First-principles data

## Co2Pt6Ni [Fmmm], (010) surface, 16.8 Å film
BEEF-vdW results
work function: 5.61 eV

## La6AgIn5, (010) film, about 8 Å thick ({110} on the underlying cubic axes), with Sn for the outermost In
PBEsol results
work function: 3.43 eV

## rhombohedral MoGeO2(11-20) surface [No. 166], 5.6 Å thick layer
PBEsol results
work function: 4.21 eV

## BaYIn2 [P4/mmm], (110) surface, 8.3 Å film
HSE06 results
work function: 3.08 eV

## orthorhombic La7Bi3N2(010) surface [No. 65], 12.7 Å thick layer
HSE06 results
work function: 2.51 eV

## trigonal Au5CuSn6(10-10) surface [No. 162], 6.4 Å thick layer
r2SCAN+SOC results
work function: 4.49 eV

## moly disilicide, film, in (101) orientation,, thickness ≈ 12 Å, As substituted for the outermost Si
r²SCAN results
work function: 4.76 eV

## monoclinic Tc2P3(100) surface [No. 12], 20.4 Å thick layer
HSE06 results
work function: 5.26 eV